Calculations on Ru-on-Ru(10-11) thermal ALD (CpRu(CO)2Et → O<sub>3</sub> → H<sub>2</sub>) (doses: 10 Pa for 2 s then 100 Pa for 10 s then 100 Pa for 10 s, with 5 s purges) with a mean-field microkinetic model on RPBE//rev-vdW-DF2 (worse than guessing on published processes) (remark: this model missed its lab check; the model has no sink for the precursor's carbon, so any that stays limits growth; saturation is unsure, as dense layers rebuild the surface) yield a minimum temperature of the ALD window, scanned from 50 to 400 °C of 175 °C. Calculations on the elementary step CHCHCHC* → CCHCHC* + H* at the Al/Ru-terminated (110) surface of RuAl with harmonic transition-state theory on optB88-vdW//rev-vdW-DF2 (remark: the same calculation in rev-vdW-DF2 missed its lab check on barriers) yield a base-10 logarithm of the forward reaction rate constant in s⁻¹ at 200 °C of 11.4, a base-10 logarithm of the forward reaction rate constant in s⁻¹ at 300 °C of 11.7, a base-10 logarithm of the forward reaction rate constant in s⁻¹ at 400 °C of 11.9 and a log10 of the reverse rate constant in s⁻¹ at 300 °C, per site at unit coverages of 8.0. Calculations on InP (F-43m) at a substitutional Hf doping level of 6.1×10²⁰ cm⁻³ (In-site dopant fraction x = 3.12%) (periodic array of neutral dopants, at the undoped r2SCAN+rVV10 lattice, no spin-orbit coupling) with TASK on r²SCAN geometries (remark: not checked against measurements) yield a mean energy of the majority-spin Hf d level in the conduction band relative to the VBM of 2.90 eV, a majority-spin conduction-band Hf d level, bottom relative to E<sub>VBM</sub> of 2.73 eV, a maximum energy of the majority-spin Hf d-like conduction-band resonance above E<sub>VBM</sub> of 2.99 eV, an occupation of the Hf d level in the conduction band in the majority-spin channel of 0.0 % and a percentage of the majority-spin Hf d level in the conduction band residing on Hf of 30 %. With r²SCAN-D4//ωB97X-D3(BJ), we obtain for the gas-phase reaction Ga(CH<sub>3</sub>)<sub>3</sub> + PH<sub>3</sub> → Ga(CH<sub>3</sub>)<sub>2</sub>(PH<sub>2</sub>) + CH<sub>4</sub> (remark: the same calculation in ωB97M-V missed its lab check on activation energies) an enthalpy of activation at 298 K (singlet pathway, from separated reactants) of 79.4 kJ mol⁻¹. With r²SCAN on r²SCAN+rVV10 geometries, we obtain for an F atom (in F4S, which has no bond to the surface; bonded to S; accepting an H bond from N; one of 2 alike) of reacted SF6 (split into F4S (with no bond to the surface) and 2 × F (on Ti)) on NH-terminated TiN(111) (1 ML of NH on the sites of the next N layer) (coverage 1.08 per nm²) (remark: an idealized termination; other products may be lower) a Q<sub>Bader</sub> of F (ground state) of -0.66 e and a peak-to-peak variation of the initial-state fluorine 1s shift among like atoms of 0.84 eV. Calculations on O on N's site next to Zr on Al's site in wurtzite AlN [P63mc] (charge -1, spin 1/2, about Cs symmetry, nucleus: Zr with 1 O at 2.11 Å and 4 N at 2.11 to 2.80 Å, part of the defect and with the most spin) with r²SCAN on HSE06 geometries (remark: not checked against measurements) yield a quadrupole interaction constant eQV_zz/h for zirconium-91 of 25.4 MHz. Calculations on the ligand transfer F* + SiI(CH3)3 → I* + SiF(CH3)3, which hands I to a top Li atom (originally bonded to 5 F) on LiF(100) slab (1.18 nm² cell) with r²SCAN+rVV10 (remark: the product has a lower form) yield a ΔZPE of reaction (separated reactants → separated products) of 0.05 eV. Calculations on the complex formed by a fluorine-for-oxygen substitution and a nitrogen-for-oxygen substitution (FO–NO) in hafnium oxide (HfO<sub>2</sub>) [Pca2<sub>1</sub>] (charge +1, spin 1/2, on the O site with 3 Hf at a mean 2.10 Å and the O site with 3 Hf at a mean 2.10 Å, about C1 symmetry, nucleus: F with 3 Hf at 2.13 to 2.34 Å, part of the defect, 2.86 Å from the atom with the most spin) with HSE06 hybrid DFT (remark: the electron may be partly the host's own) yield a net unpaired spin inside the atomic Voronoi polyhedron of -0.002 electrons. With r2SCAN meta-GGA, we obtain for the complex formed by an aluminum-for-silicon substitution and an oxygen-for-carbon substitution (AlSi–OC) in 4H-silicon carbide (in its lowest form at each charge) (remark: not checked against measurements) a relaxation volume at charge -1, Fermi level at the top of the valence band of 5.7 Å3, a relaxation volume for q = -1, E<sub>F</sub> at the CBM of 5.4 Å3, a dE_f/dε_∥ ((001) biaxial strain, tension positive, charge state -1, E<sub>F</sub> = E<sub>VBM</sub>) of -123 meV/%, a dE_f/dε for uniaxial stress ∥ [100] (ε > 0 in tension, q = -1, E<sub>F</sub> = E<sub>VBM</sub>, min. over orientations) of -133 meV/% and a maximum strain derivative of the defect formation energy over orientations, uniaxial tension along [100], charge state -1, Fermi level at the VBM of 13 meV/%. Calculations on Sb/H/Si(100)-(2×1) (single Sb adatom, one H per dimer atom) (unreacted with the surface) with DFT (PBEsol) (remark: the same calculation in r2SCAN+rVV10 missed its lab check; rests on an intact structure that is metastable against reacting with the surface) yield a binding energy relative to the free atom (positive = bound) of 0.86 eV. Calculations on randomly placed Al vacancies in CoAl [Pm-3m] (6.1 per 100 lattice sites, or 12% of the Al sites, begun with parallel moments, atoms at rest, averaged over directions) with r²SCAN + Kubo-Greenwood on PBEsol geometries (remark: some moments ended antiparallel, which may not be the lowest order; not fully relaxed; this functional tends to overestimate metals' moments) yield a residual electrical resistivity of the up-spin subband alone (initial moments taken as spin up) of 96 uOhm cm and a residual resistivity ρ_↓ of the spin channel antiparallel to the initial magnetic moments of 140 uOhm cm. Calculations on beryllium interstitial migration in fluorite calcium fluoride (path: the lowest for long-range travel, charge +2) with DFT (PBEsol) (remark: a rival form or path lies close; not checked against measurements) yield a ΔP<sub>min</sub>, lowest principal value of the transition-state elastic dipole tensor less the orientational average of the ground-state one (P > 0 for expansion) of -3.7 eV, a ΔP<sub>2</sub> (ΔP<sub>1</sub> ≤ ΔP<sub>2</sub> ≤ ΔP<sub>3</sub>), principal values of the saddle-point elastic dipole minus the orientation-averaged ground-state dipole, positive = expansive of 0.6 eV and a highest principal value of the activation elastic dipole tensor (saddle point minus orientation-averaged ground state, positive for expansion) of 3.3 eV.